Calculated properties

LDA + Kubo-Greenwood on PBEsol geometries gives randomly placed interstitial O atoms in CoSi (P213) (3.1 per 100 lattice sites, begun with parallel moments, atoms at rest, averaged over directions) (remark: not checked against measurements; unreliable and perhaps mostly an artifact, as the method gives even the perfect crystal a sizable resistivity; the host has few or slow carriers, so it may be off severalfold) a residual resistivity of one spin channel alone (spin parallel to the starting moments) of 1000 μΩ cm and a residual resistivity of one spin channel alone (spin antiparallel to the starting moments) of 1000 μΩ cm. LDA + Kubo-Greenwood on PBEsol geometries gives vacancies created by randomly removing Ni atoms in Ni3Al (Pm-3m) (orientational average without atomic motion, starting from ferromagnetic order, defects on 4% of nickel positions or 2.9 out of 100 sites in the crystal) (remark: the extrapolation to zero broadening is over 20% unsure; may be somewhat high, as the method gives the perfect crystal a resistivity too; spin-orbit coupling, which is left out, would probably raise it; any ferromagnetism of this host is weak, and may not be real) a residual resistivity of one spin channel alone (spin parallel to the starting moments) of 45 μΩ cm and a residual resistivity of one spin channel alone (spin antiparallel to the starting moments) of 50 μΩ cm.